Relaxed structures from a DFT study of the etch step SF4(g) → F (on 1 Al) + SF3 (on 1 O) (SF4 breaking its S-F bond) on bare α-Al2O3(1-102)

They can include metastable forms, forms that only their symmetry keeps from distorting, and reference structures, such as a clean host or a free molecule. Many lattices were held, and may come from another functional. Learned potentials proposed many of the starting structures, and made any amorphous part.

A slab (60 Al, 4 F, 90 O and 1 S atoms), relaxed in r2SCAN+rVV10 with the first 50 atoms held:
155
Lattice="10.7983 0 0 0.6738 11.2722 0 0 0 27.5" pbc="T T F"
O 1.942 0.214 6
O 6.597 0.615 6
O 8.556 2.468 6
O 2.412 2.869 6
O 4.371 4.723 6
O 9.026 5.123 6
O 10.985 6.977 6
O 4.841 7.378 6
O 6.8 9.231 6
O 0.657 9.632 6
Al 8.32 0.701 6.405
Al 1.066 1.7 6.405
Al 4.136 2.955 6.405
Al 7.68 3.955 6.405
Al 10.75 5.21 6.405
Al 3.495 6.209 6.405
Al 6.565 7.464 6.405
Al 10.109 8.464 6.405
Al 2.38 9.719 6.405
Al 5.924 10.718 6.405
O 10.227 0.906 6.92
O 4.373 1.151 6.92
O 6.042 3.16 6.92
O 10.987 3.405 6.92
O 1.858 5.415 6.92
O 6.802 5.66 6.92
O 8.472 7.669 6.92
O 2.617 7.914 6.92
O 4.287 9.924 6.92
O 9.231 10.169 6.92
Al 2.884 0.315 7.686
Al 6.163 1.457 7.686
Al 9.498 2.569 7.686
Al 1.979 3.712 7.686
Al 5.314 4.824 7.686
Al 8.592 5.966 7.686
Al 1.129 7.078 7.686
Al 4.408 8.221 7.686
Al 7.743 9.333 7.686
Al 11.021 10.475 7.686
O 7.975 1.323 8.135
O 1.775 1.754 8.135
O 3.791 3.577 8.135
O 8.389 4.008 8.135
O 10.404 5.831 8.135
O 4.204 6.263 8.135
O 6.22 8.086 8.135
O 10.818 8.517 8.135
O 2.035 10.34 8.135
O 6.633 10.772 8.135
O 5.488 1.724 9.41
O 10.092 2.151 9.413
O 1.301 3.976 9.412
O 5.91 4.404 9.412
O 7.917 6.235 9.411
O 1.726 6.66 9.41
O 3.732 8.488 9.412
O 8.337 8.917 9.412
O 10.344 10.743 9.412
O 4.15 11.169 9.409
Al 8.594 0.928 9.804
Al 1.108 2.052 9.805
Al 4.407 3.179 9.804
Al 7.72 4.304 9.805
Al 11.025 5.434 9.803
Al 3.537 6.558 9.804
Al 6.835 7.691 9.801
Al 10.149 8.817 9.802
Al 2.656 9.949 9.806
Al 5.955 11.072 9.797
O 7.093 0.099 10.5
O 1.233 0.345 10.496
O 2.911 2.348 10.496
O 7.847 2.596 10.505
O 9.525 4.602 10.496
O 3.664 4.849 10.496
O 5.34 6.859 10.494
O 10.278 7.109 10.494
O 1.154 9.114 10.494
O 6.092 9.366 10.498
Al 3.025 0.645 11.206
Al 6.352 1.761 11.189
Al 9.664 2.893 11.19
Al 2.162 4.014 11.193
Al 5.467 5.149 11.186
Al 8.781 6.277 11.179
Al 1.289 7.404 11.18
Al 4.588 8.534 11.186
Al 7.894 9.663 11.184
Al 11.212 10.787 11.187
O 4.844 0.547 11.562
O 9.453 0.967 11.579
O 0.672 2.786 11.586
O 5.278 3.219 11.583
O 7.28 5.058 11.576
O 1.089 5.478 11.575
O 3.096 7.306 11.576
O 7.7 7.738 11.576
O 9.704 9.561 11.577
O 3.52 9.992 11.583
O 4.795 5.455 12.85
O 0.622 7.695 12.849
O 2.399 0.923 12.887
O 6.956 1.328 12.889
O 8.973 3.187 12.852
O 2.785 3.623 12.855
O 9.395 5.881 12.851
O 5.216 8.131 12.853
O 7.214 9.977 12.864
O 1.023 10.39 12.855
Al 5.378 0.131 13.265
Al 8.787 1.239 13.305
Al 1.304 2.338 13.327
Al 4.578 3.48 13.303
Al 7.887 4.645 13.294
Al 0.414 5.744 13.301
Al 3.684 6.891 13.302
Al 7.012 7.979 13.289
Al 10.336 9.137 13.282
Al 2.863 10.319 13.336
O 6.39 3.827 14.05
O 8.82 8.303 14.042
O 10.559 1.541 14.073
O 4.771 1.783 14.074
O 0.526 4.049 14.057
O 2.201 6.056 14.072
O 7.15 6.304 14.072
O 2.965 8.56 14.07
O 4.651 10.539 14.088
O 9.566 10.806 14.065
Al 8 9.942 14.529
Al 6.613 2.069 14.551
Al 9.703 3.246 14.575
Al 2.427 4.248 14.585
Al 5.503 5.5 14.573
Al 9.057 6.496 14.582
Al 1.331 7.76 14.582
Al 4.86 8.752 14.577
Al 0.675 11.004 14.586
Al 3.11 0.989 14.899
O 8.328 2.08 14.982
O 2.175 2.503 14.99
O 4.162 4.328 14.976
O 8.816 4.731 14.982
O 10.775 6.593 14.985
O 4.639 6.99 14.987
O 6.602 8.855 14.997
O 11.226 9.235 14.978
O 2.377 11.088 15.001
O 6.422 0.194 15.072
F 3.865 0.824 16.462
S 6.47 11.102 16.832
F 6.199 1.338 17.092
F 7.958 10.509 17.081
F 6.163 10.975 18.43

A slab (60 Al, 4 F, 90 O and 1 S atoms), relaxed in r2SCAN+rVV10 with the first 50 atoms held:
155
Lattice="10.7983 0 0 0.6738 11.2722 0 0 0 27.5" pbc="T T F"
O 1.942 0.214 6
O 6.597 0.615 6
O 8.556 2.468 6
O 2.412 2.869 6
O 4.371 4.723 6
O 9.026 5.123 6
O 10.985 6.977 6
O 4.841 7.378 6
O 6.8 9.231 6
O 0.657 9.632 6
Al 8.32 0.701 6.405
Al 1.066 1.7 6.405
Al 4.136 2.955 6.405
Al 7.68 3.955 6.405
Al 10.75 5.21 6.405
Al 3.495 6.209 6.405
Al 6.565 7.464 6.405
Al 10.109 8.464 6.405
Al 2.38 9.719 6.405
Al 5.924 10.718 6.405
O 10.227 0.906 6.92
O 4.373 1.151 6.92
O 6.042 3.16 6.92
O 10.987 3.405 6.92
O 1.858 5.415 6.92
O 6.802 5.66 6.92
O 8.472 7.669 6.92
O 2.617 7.914 6.92
O 4.287 9.924 6.92
O 9.231 10.169 6.92
Al 2.884 0.315 7.686
Al 6.163 1.457 7.686
Al 9.498 2.569 7.686
Al 1.979 3.712 7.686
Al 5.314 4.824 7.686
Al 8.592 5.966 7.686
Al 1.129 7.078 7.686
Al 4.408 8.221 7.686
Al 7.743 9.333 7.686
Al 11.021 10.475 7.686
O 7.975 1.323 8.135
O 1.775 1.754 8.135
O 3.791 3.577 8.135
O 8.389 4.008 8.135
O 10.404 5.831 8.135
O 4.204 6.263 8.135
O 6.22 8.086 8.135
O 10.818 8.517 8.135
O 2.035 10.34 8.135
O 6.633 10.772 8.135
O 5.484 1.725 9.41
O 10.097 2.151 9.412
O 1.303 3.976 9.414
O 5.909 4.407 9.409
O 7.916 6.233 9.41
O 1.724 6.661 9.411
O 3.73 8.487 9.411
O 8.339 8.916 9.411
O 10.348 10.743 9.413
O 4.149 11.17 9.411
Al 8.593 0.928 9.804
Al 1.11 2.051 9.807
Al 4.406 3.182 9.805
Al 7.719 4.304 9.803
Al 11.023 5.435 9.803
Al 3.534 6.559 9.803
Al 6.837 7.69 9.802
Al 10.149 8.817 9.802
Al 2.658 9.95 9.803
Al 5.956 11.072 9.802
O 7.092 0.096 10.492
O 1.24 0.347 10.511
O 2.911 2.345 10.509
O 7.851 2.598 10.493
O 9.526 4.603 10.495
O 3.66 4.852 10.495
O 5.338 6.859 10.493
O 10.277 7.109 10.494
O 1.157 9.117 10.499
O 6.09 9.361 10.492
Al 3.033 0.645 11.219
Al 6.349 1.769 11.183
Al 9.661 2.895 11.186
Al 2.162 4.019 11.193
Al 5.469 5.15 11.183
Al 8.778 6.275 11.183
Al 1.284 7.404 11.182
Al 4.595 8.527 11.182
Al 7.892 9.661 11.182
Al 11.213 10.786 11.191
O 4.844 0.544 11.577
O 9.458 0.968 11.578
O 0.671 2.787 11.588
O 5.273 3.23 11.571
O 7.279 5.052 11.576
O 1.085 5.478 11.577
O 3.091 7.309 11.581
O 7.698 7.733 11.573
O 9.709 9.562 11.577
O 3.52 9.987 11.571
O 6.967 1.378 12.844
O 0.609 7.7 12.848
O 7.215 9.954 12.847
O 2.373 0.9 12.94
O 8.985 3.192 12.853
O 2.783 3.623 12.855
O 4.796 5.452 12.852
O 9.39 5.881 12.853
O 5.204 8.13 12.854
O 1.049 10.401 12.866
Al 5.429 0.127 13.304
Al 8.762 1.253 13.292
Al 1.28 2.361 13.327
Al 4.595 3.501 13.296
Al 7.872 4.633 13.303
Al 0.401 5.743 13.301
Al 3.687 6.89 13.306
Al 7.019 7.998 13.298
Al 10.283 9.117 13.288
Al 2.872 10.271 13.289
O 4.739 1.808 14.037
O 9.558 10.81 14.046
O 10.571 1.529 14.078
O 6.384 3.808 14.067
O 0.521 4.047 14.062
O 2.192 6.06 14.067
O 7.141 6.299 14.068
O 8.801 8.303 14.056
O 2.945 8.571 14.086
O 4.607 10.543 14.062
Al 6.611 1.996 14.578
Al 9.692 3.25 14.582
Al 2.428 4.253 14.582
Al 5.504 5.502 14.583
Al 9.04 6.5 14.582
Al 1.309 7.756 14.579
Al 4.874 8.755 14.585
Al 7.923 10.012 14.572
Al 11.397 11.001 14.551
Al 3.189 1.056 14.763
O 6.383 0.225 14.965
O 8.341 2.08 14.98
O 2.172 2.498 14.983
O 4.154 4.337 14.981
O 8.811 4.735 14.986
O 10.764 6.592 14.986
O 4.623 6.992 14.987
O 6.592 8.838 14.987
O 11.201 9.24 14.958
O 2.343 11.054 15.116
F 3.72 0.694 16.412
S 3.173 10.296 16.767
F 2.092 9.143 17.017
F 1.615 0.09 17.48
F 3.91 10.001 18.179

A slab (60 Al, 4 F, 90 O and 1 S atoms), relaxed in r2SCAN+rVV10 with the first 50 atoms held:
155
Lattice="10.7983 0 0 0.6738 11.2722 0 0 0 27.5" pbc="T T F"
O 1.942 0.214 6
O 6.597 0.615 6
O 8.556 2.468 6
O 2.412 2.869 6
O 4.371 4.723 6
O 9.026 5.123 6
O 10.985 6.977 6
O 4.841 7.378 6
O 6.8 9.231 6
O 0.657 9.632 6
Al 8.32 0.701 6.405
Al 1.066 1.7 6.405
Al 4.136 2.955 6.405
Al 7.68 3.955 6.405
Al 10.75 5.21 6.405
Al 3.495 6.209 6.405
Al 6.565 7.464 6.405
Al 10.109 8.464 6.405
Al 2.38 9.719 6.405
Al 5.924 10.718 6.405
O 10.227 0.906 6.92
O 4.373 1.151 6.92
O 6.042 3.16 6.92
O 10.987 3.405 6.92
O 1.858 5.415 6.92
O 6.802 5.66 6.92
O 8.472 7.669 6.92
O 2.617 7.914 6.92
O 4.287 9.924 6.92
O 9.231 10.169 6.92
Al 2.884 0.315 7.686
Al 6.163 1.457 7.686
Al 9.498 2.569 7.686
Al 1.979 3.712 7.686
Al 5.314 4.824 7.686
Al 8.592 5.966 7.686
Al 1.129 7.078 7.686
Al 4.408 8.221 7.686
Al 7.743 9.333 7.686
Al 11.021 10.475 7.686
O 7.975 1.323 8.135
O 1.775 1.754 8.135
O 3.791 3.577 8.135
O 8.389 4.008 8.135
O 10.404 5.831 8.135
O 4.204 6.263 8.135
O 6.22 8.086 8.135
O 10.818 8.517 8.135
O 2.035 10.34 8.135
O 6.633 10.772 8.135
O 5.489 1.723 9.41
O 10.093 2.153 9.414
O 1.302 3.978 9.412
O 5.904 4.405 9.405
O 7.919 6.236 9.406
O 1.722 6.66 9.414
O 3.729 8.487 9.411
O 8.341 8.914 9.412
O 10.346 10.746 9.413
O 4.155 11.168 9.412
Al 8.588 0.929 9.805
Al 1.108 2.05 9.804
Al 4.412 3.174 9.802
Al 7.711 4.304 9.794
Al 11.024 5.434 9.803
Al 3.534 6.565 9.802
Al 6.839 7.691 9.802
Al 10.151 8.817 9.806
Al 2.654 9.946 9.806
Al 5.968 11.074 9.808
O 7.097 0.096 10.496
O 1.235 0.344 10.498
O 2.91 2.348 10.495
O 7.846 2.603 10.503
O 9.523 4.607 10.5
O 3.66 4.856 10.492
O 5.338 6.86 10.492
O 10.277 7.104 10.507
O 1.155 9.111 10.496
O 6.097 9.359 10.496
Al 3.051 0.637 11.19
Al 6.349 1.764 11.211
Al 9.653 2.891 11.187
Al 2.17 4.019 11.186
Al 5.446 5.151 11.182
Al 8.783 6.27 11.179
Al 1.29 7.404 11.189
Al 4.596 8.53 11.188
Al 7.899 9.664 11.189
Al 11.208 10.792 11.188
O 7.268 5.063 11.539
O 4.855 0.544 11.582
O 9.445 0.977 11.587
O 0.666 2.798 11.579
O 5.268 3.227 11.573
O 1.086 5.474 11.582
O 3.095 7.303 11.584
O 7.711 7.725 11.578
O 9.712 9.563 11.576
O 3.519 9.984 11.578
O 2.382 0.928 12.857
O 6.945 1.377 12.883
O 8.974 3.229 12.859
O 2.784 3.62 12.854
O 4.813 5.455 12.858
O 9.379 5.817 12.896
O 0.604 7.686 12.858
O 5.216 8.132 12.854
O 7.232 9.955 12.857
O 1.036 10.378 12.851
Al 7.813 4.619 13.213
Al 5.483 0.176 13.338
Al 8.713 1.217 13.312
Al 1.292 2.365 13.288
Al 4.625 3.474 13.32
Al 0.421 5.741 13.306
Al 3.707 6.878 13.315
Al 7.019 8.009 13.289
Al 10.32 9.154 13.296
Al 2.857 10.253 13.311
O 10.592 1.538 14.03
O 6.403 3.819 14.024
O 8.827 8.318 14.047
O 4.708 1.78 14.093
O 0.514 4.047 14.076
O 2.193 6.049 14.082
O 7.196 6.285 14.05
O 2.966 8.542 14.073
O 4.644 10.556 14.08
O 9.586 10.799 14.068
Al 9.742 3.178 14.523
Al 9.04 6.561 14.545
Al 3.091 0.992 14.598
Al 2.453 4.238 14.582
Al 5.529 5.478 14.619
Al 1.326 7.751 14.584
Al 4.88 8.755 14.586
Al 7.942 10.001 14.581
Al 0.688 11.013 14.572
Al 6.592 2.022 14.874
O 6.412 0.199 15.009
O 8.404 2.069 14.972
O 2.19 2.479 14.983
O 4.164 4.331 14.975
O 10.75 6.576 14.988
O 4.653 6.983 14.987
O 6.611 8.812 14.984
O 11.25 9.238 14.985
O 2.408 11.096 14.99
O 8.798 4.696 15.181
F 6.295 2.721 16.438
F 6.743 5.251 16.472
S 7.964 4.279 16.897
F 8.851 5.477 17.433
F 7.29 4.168 18.36

A slab (60 Al, 4 F, 90 O and 1 S atoms), relaxed in r2SCAN+rVV10 with the first 50 atoms held:
155
Lattice="10.7983 0 0 0.6738 11.2722 0 0 0 27.5" pbc="T T F"
O 1.942 0.214 6
O 6.597 0.615 6
O 8.556 2.468 6
O 2.412 2.869 6
O 4.371 4.723 6
O 9.026 5.123 6
O 10.985 6.977 6
O 4.841 7.378 6
O 6.8 9.231 6
O 0.657 9.632 6
Al 8.32 0.701 6.405
Al 1.066 1.7 6.405
Al 4.136 2.955 6.405
Al 7.68 3.955 6.405
Al 10.75 5.21 6.405
Al 3.495 6.209 6.405
Al 6.565 7.464 6.405
Al 10.109 8.464 6.405
Al 2.38 9.719 6.405
Al 5.924 10.718 6.405
O 10.227 0.906 6.92
O 4.373 1.151 6.92
O 6.042 3.16 6.92
O 10.987 3.405 6.92
O 1.858 5.415 6.92
O 6.802 5.66 6.92
O 8.472 7.669 6.92
O 2.617 7.914 6.92
O 4.287 9.924 6.92
O 9.231 10.169 6.92
Al 2.884 0.315 7.686
Al 6.163 1.457 7.686
Al 9.498 2.569 7.686
Al 1.979 3.712 7.686
Al 5.314 4.824 7.686
Al 8.592 5.966 7.686
Al 1.129 7.078 7.686
Al 4.408 8.221 7.686
Al 7.743 9.333 7.686
Al 11.021 10.475 7.686
O 7.975 1.323 8.135
O 1.775 1.754 8.135
O 3.791 3.577 8.135
O 8.389 4.008 8.135
O 10.404 5.831 8.135
O 4.204 6.263 8.135
O 6.22 8.086 8.135
O 10.818 8.517 8.135
O 2.035 10.34 8.135
O 6.633 10.772 8.135
O 5.487 1.721 9.409
O 10.094 2.152 9.414
O 1.304 3.979 9.412
O 5.907 4.407 9.41
O 7.914 6.233 9.412
O 1.726 6.66 9.411
O 3.731 8.488 9.414
O 8.338 8.916 9.411
O 10.345 10.744 9.413
O 4.152 11.169 9.414
Al 8.591 0.928 9.805
Al 1.106 2.051 9.803
Al 4.414 3.175 9.797
Al 7.716 4.303 9.803
Al 11.02 5.434 9.803
Al 3.536 6.563 9.803
Al 6.838 7.693 9.804
Al 10.148 8.818 9.804
Al 2.651 9.948 9.805
Al 5.965 11.074 9.806
O 7.095 0.095 10.497
O 1.233 0.346 10.499
O 2.913 2.352 10.499
O 7.845 2.598 10.496
O 9.522 4.602 10.496
O 3.666 4.855 10.5
O 5.339 6.857 10.504
O 10.279 7.106 10.494
O 1.155 9.115 10.494
O 6.092 9.363 10.495
Al 3.046 0.639 11.189
Al 6.359 1.756 11.206
Al 9.647 2.889 11.19
Al 2.17 4.019 11.184
Al 5.462 5.149 11.189
Al 8.775 6.276 11.18
Al 1.287 7.408 11.179
Al 4.595 8.535 11.186
Al 7.898 9.664 11.188
Al 11.202 10.792 11.191
O 4.85 0.547 11.584
O 9.446 0.974 11.587
O 0.668 2.8 11.578
O 5.277 3.222 11.561
O 7.269 5.053 11.579
O 1.092 5.478 11.575
O 3.094 7.306 11.58
O 7.703 7.736 11.573
O 9.709 9.561 11.577
O 3.515 9.987 11.582
O 9.395 5.884 12.844
O 2.365 0.941 12.855
O 6.932 1.388 12.885
O 8.975 3.196 12.852
O 2.807 3.627 12.863
O 4.768 5.417 12.888
O 0.617 7.703 12.851
O 5.209 8.125 12.854
O 7.23 9.955 12.856
O 1.029 10.387 12.855
Al 5.484 0.177 13.337
Al 8.713 1.251 13.325
Al 1.244 2.353 13.289
Al 4.637 3.439 13.264
Al 7.869 4.617 13.3
Al 0.393 5.769 13.281
Al 3.69 6.897 13.306
Al 7.031 8.024 13.292
Al 10.305 9.151 13.303
Al 2.841 10.255 13.31
O 0.525 4.05 14.043
O 7.165 6.317 14.045
O 10.574 1.551 14.065
O 4.684 1.795 14.09
O 6.347 3.842 14.073
O 2.202 6.051 14.061
O 8.822 8.309 14.067
O 2.964 8.548 14.077
O 4.632 10.566 14.073
O 9.577 10.808 14.069
Al 2.343 4.263 14.525
Al 3.075 0.989 14.582
Al 9.686 3.24 14.58
Al 5.577 5.539 14.552
Al 9.05 6.504 14.571
Al 1.318 7.763 14.583
Al 4.874 8.763 14.583
Al 7.942 10.003 14.588
Al 0.669 11.022 14.577
Al 6.594 2.016 14.901
O 6.394 0.196 15.001
O 8.372 2.072 14.989
O 2.205 2.501 14.999
O 8.813 4.737 14.973
O 10.777 6.584 14.977
O 4.638 6.975 14.982
O 6.596 8.825 14.985
O 11.246 9.248 14.987
O 2.397 11.107 14.987
O 4.111 4.35 15.07
F 6.041 2.559 16.463
S 4.167 3.661 16.835
F 2.867 4.595 17.086
F 5.227 4.821 17.052
F 4.255 3.376 18.44
